{"formula": "tetragonal Ga5P2As2Sb (100)", "sg": "I-4m2", "case": "4.0 Å thick layer", "xc": "DFT-PBE", "remark": "doubtful: it includes the strain energy of another functional's geometry", "E_surf [J m⁻²]": 0.4}